compound	symmetry	case	theory	remark	result
acetic acid-assisted hydrolysis of the Si-N bond of Si(NHSiH₃)₂(OH)-NHSiH₃ (a cluster model of silicon nitride) in aqueous solution	-	with 3 extra explicit water molecules and 1 M etchant, via an associative route	PBE0-D3(BJ)/SMD//B3LYP-D4	this method missed its lab check; the change with temperature is unreliable; ωB97M-V's Si-N barriers are far below those from measured etch rates	log10 of the Eyring rate per bond in s⁻¹ (80 °C, 1 mol/L of etchant) 1.9
Au (gold)	Fm-3m	H interstitial at the 60° 1/2⟨110⟩ dislocation, b = 1/2⟨110⟩, line direction ⟨110⟩, slip plane (111), defect spacing of 8.7 Å along the line	r2SCAN on PBEsol geometries	this method missed its lab check in other metals	binding energy to the dislocation (positive if they attract) 0.13 eV
bare Mo(110) substrate	-	ordered monolayer of the alcohol C4H10O (R-OH → RO* + ½ H2, R = butyl)	optB88-vdW on rev-vdW-DF2 geometries	this kind of calculation missed its lab check	packing density with the lowest energy per molecule (out of 3.58, 4.09 and 4.77) 3.58 molecules/nm²
pseudomorphic Ag on bare cubic TaN(100)	-	-	RPBE	the same calculation in r2SCAN+rVV10 missed its lab check on wetting; depends on the slab's thickness, as the crystal is unstable; a layer relaxed to another structure in this method; includes a change of the substrate itself; a soft, vacancy-free slab, unlike the real crystal	energy per atom to add monolayer 2 from the unstrained bulk metal 0.01 eV
tetragonal SrTiO3	I4/mcm	Pt on Ti's site, charge -1, spin 1/2, about C1 symmetry, nucleus: Ti with 6 O at 1.79 to 2.03 Å, 3.93 Å from the atom with the most spin	r2SCAN on HSE06 geometries	some of the distortion may be the host's own	net spin on the atom (in its Voronoi cell) 0.057 electrons
single ruthenium adatom at the Co-substituted A step (square microfacet) of Ru(0001), Co in every third edge site	-	-	transition-state theory on r2SCAN+rVV10 with PBEsol's prefactor	this method missed its lab check on barriers; functionals disagree on its spin; the added element's arrangement is assumed	rate per path of descending the step by a hop (25 °C) 0.0029 s⁻¹; rate per path of descending the step by a hop (100 °C) 3.1 s⁻¹; rate per path of descending the step by a hop (250 °C) 8500 s⁻¹; rate per path of descending the step by a hop (400 °C) 690000 s⁻¹
gaseous MgO	-	name: magnesium monoxide	binary-encounter-Bethe (BEB) theory on G0W0 levels//ωB97X-D3(BJ)	this method missed its lab check; spin-contaminated	peak total electron-impact ionization cross section 4.85 Å²
single Al adatom at an Mg-substituted B-type step of Al(111), with every second edge atom replaced by Mg	-	-	transition-state theory on r2SCAN+rVV10	this method missed its lab check on barriers; the added element's arrangement is assumed; the prefactor is assumed, and may be tenfold off; only a scale, as the barrier is under 3 kT	rate per path of descending the step by exchange (25 °C) 8.5e+11 s⁻¹; rate per path of descending the step by exchange (100 °C) 1e+12 s⁻¹; rate per path of descending the step by exchange (250 °C) 1.3e+12 s⁻¹; rate per path of descending the step by exchange (400 °C) 1.5e+12 s⁻¹